First-principles data

| formula | space group | case | expt. | functional | remark | result |
|---|---|---|---|---|---|---|
| Ti4Ir3 | I4/mmm | - | - | r2SCAN meta-GGA | - | cell volume per atom 15 Å3/atom |
| ScHfPt6 | P63/mmc | - | - | r2SCAN meta-GGA | - | magnetic moment 0.0 μ_B/atom |
| TiAl3C3 | P63/mmc | wavelength: 633, thickness: 10 | - | r2SCAN, for the best-conducting or the mean polarisation | - | first plasmon energy E_p (best-conducting or mean polarisation) 1.32 eV; photon energy at which the interband ε_2 reaches 1 for the best-conducting or the mean polarization 0.80 eV |
| Ba3HgTl | Cmcm | - | - | r2SCAN+rVV10 | - | G-modulus 10 GPa; Young's modulus 26 GPa |
| YHS | P-6m2 | - | - | r2SCAN, from the elastic constants | - | polycrystalline longitudinal sound velocity 6.63 km/s; S-wave velocity V_S of the polycrystalline aggregate 4.07 km/s; Θ_D (elastic) 539 K |
| ThScSn | P63/mmc | - | - | r2SCAN meta-GGA | - | E_form -0.6 eV per atom |
| KNaTiO3 | C2/c | - | - | HSE06 hybrid DFT | - | computed smallest valence-to-conduction band separation at the same k-point 5.51 eV; mass per unit volume 3.04 g/cc; energy above the convex hull of competing phases -16 meV atom⁻¹ |
| Ag6Zn7 | R-3m | - | - | r2SCAN meta-GGA | - | magnetic moment 0.0 μ_B/atom |
| Lu2MnCo2 | Immm | - | - | r2SCAN+DMFT at 600 K with a fixed double counting, paramagnetic, with an assumed rate for phonons | - | dc resistivity ρ at T = 600 K (DMFT) 137 μΩ-cm; paramagnetic DMFT Seebeck coefficient at 600 K 1 μV/K |
| zinc aluminum telluride | I-4 | temperature: 300 | - | Boltzmann equation in PET-MAD, on a structure that the potential relaxed and DFT didn't | - | average lattice thermal conductivity at 300 K from the Boltzmann transport equation with a machine-learned potential 6.66 W/(m·K); phonon thermal conductivity in the direction of highest conductivity at 300 K from Boltzmann transport calculations with an ML potential 7.10 W/(m·K); Boltzmann-transport lattice thermal conductivity κ_l along the poorest-conducting direction at 300 K from a machine-learned force field 6.43 W/(m·K); highest-to-lowest directional ratio of lattice thermal conductivity κ_l at 300 K obtained by solving the BTE with a machine learning potential (MLP) 1.10; average isotopically pure lattice thermal conductivity at 300 K (BTE, machine-learning potential) 6.89 W/(m·K); average phonon linewidth as a percentage of frequency at 300 K from a BTE calculation with a machine learning potential (MLP) 0.70 % |
| Bi3ScO6 | R-3 | - | - | phonons at Γ and the response to a field (r2SCAN+rVV10) | - | static dielectric constant ε_s (AMSET input) 31.5; effective phonon energy for polar optical scattering 52 meV |
| germanium diselenide | Ibam | - | GeSe2 (P21/c): band gap = 2.5 eV (crystalline); GeSe2 (amorphous): density = 4.22 g/cm³ | HSE06+D3 | - | computed smallest valence-to-conduction band separation at the same k-point 1.98 eV; mass per unit volume 4.67 g/cc; energy above the convex hull of competing phases 46 meV atom⁻¹ |
| orthorhombic palladium diselenide | - | - | - | r2SCAN meta-GGA | - | computed smallest valence-to-conduction band separation at the same k-point 0.92 eV |
| kotulskite (PdTe) | P63/mmc | (10-11) surface | - | DFT (PBEsol) | - | surface formation energy 0.5 J/m2 |
| Y3ZrO | Pm-3m | (221) surface | - | r2SCAN meta-GGA | - | surface formation energy 1.2 J/m2 |
| CdIn4Sb4Se | R3m | - | - | r2SCAN meta-GGA | without scattering by electrons | lattice thermal conductivity along the a axis at 300 K from the Boltzmann transport equation with r2SCAN 6.63 W/(m·K); κ_L along b at 300 K (r2SCAN, phonon BTE) 6.63 W/(m·K); c-axis κ_lat at 300 K from first-principles Boltzmann transport (r²SCAN) 6.09 W/(m·K); lattice contribution to the thermal conductivity at 300 K (directional average, single isotope per element, r2SCAN + BTE) 6.49 W/(m·K); lattice thermal conductivity along the most conductive direction at 300 K (BTE, r2SCAN) 6.63 W/(m·K) |
| MgGa2SiN4 | I-42m | - | - | HSE06 hybrid DFT | - | computed electronic band gap 4.2 eV |
| LiCaPd | Pnma | - | - | r2SCAN, from the optical spectrum | - | Drude plasma frequency 3.64 eV |
| LiCu2Si | Fm-3m | - | - | phonons alone in r2SCAN, at 300 K | - | conduction-electron mean free path at 300 K calculated with r2SCAN plus any correction for spin-orbit interaction 18.3 nm; phonon-limited electrical resistivity at 300 K (r2SCAN, including any spin-orbit correction) 5.39 μΩ-cm |
| RbSeO2F | P21/m | - | - | r2SCAN+rVV10 | - | E_form -1.7 eV per atom |
| spinel nickel germanate | - | temperature: 300, grain: 20, mass of: Ge, mass: 28.1 | - | Boltzmann equation in r2SCAN+U, with Ge's mass set to 28.1 | without scattering by spins | Tr(κ_ph)/3 at T = 300 K from the phonon Boltzmann equation at the r2SCAN+U level, with one atomic species assigned a different mass 33.82 W/(m·K); lattice thermal conductivity along the most conductive direction at 300 K from the Boltzmann transport equation (r2SCAN+U, atomic mass of one element changed) 33.82 W/(m·K); lattice thermal conductivity along the least conductive direction at 300 K (BTE, r2SCAN+U, atomic mass of one element modified) 33.82 W/(m·K); r²SCAN+U Boltzmann-transport phonon thermal conductivity anisotropy factor (maximum/minimum) at 300 K with one element's atomic mass altered 1.00; average isotopically pure lattice thermal conductivity at 300 K (BTE, r2SCAN+U, atomic mass of one element modified) 34.76 W/(m·K); a-axis lattice thermal conductivity at 300 K (BTE, r2SCAN+U, atomic mass of one element modified) 33.82 W/(m·K) |
| VCo4Be3 | P4/mmm | - | - | r2SCAN meta-GGA | - | magnetic moment 0.0 μ_B/atom |
| HgSb2 | I4122 | - | - | r2SCAN+rVV10 | - | mass per unit volume 7.79 g/cc; energy above the convex hull of competing phases 73 meV atom⁻¹; E_coh 2.04 eV per atom; DOS at the Fermi level 0.17 per eV per atom |
| scheelite-type strontium tungstate | - | gap: G0W0 | - | MPB, on r2SCAN with the gap of G0W0 from r2SCAN | - | short-wavelength limit of anomalous group-velocity dispersion in a waveguide 560 nm |
| ZnSbO2Cl | P21/m | - | - | perturbation theory (r2SCAN) | - | ion-clamped dielectric constant passed to AMSET 4.5 |
| VMo2O6 | P42/mnm | - | - | r2SCAN meta-GGA | - | bulk modulus 265 GPa |
| ZrCu4Al2 | I4/mmm | - | - | r2SCAN meta-GGA | - | magnetic moment 0.0 μ_B/atom |
| AuBi2 | I4/mmm | - | - | r2SCAN+rVV10, from the Fermi surface | - | mean plasma energy ħω_p 7.56 eV |
| CaAgAs | P-62m | - | - | r2SCAN meta-GGA | - | mass per unit volume 5.78 g/cc; energy above the convex hull of competing phases -44 meV atom⁻¹; E_coh 3.51 eV per atom; DOS at the Fermi level 0.00 per eV per atom |
| Gd4AsSe3 | R-3m | - | - | r2SCAN meta-GGA | - | bulk modulus 79 GPa |
| BaZnGa | P-6m2 | (0001) surface | - | r2SCAN meta-GGA | - | electron work function 1.6 eV |
| rhombohedral sodium niobate | R3c | - | NaNbO3 (Pbcm): bulk modulus = 157.5 GPa (298 K) | r2SCAN meta-GGA | - | bulk modulus 119 GPa |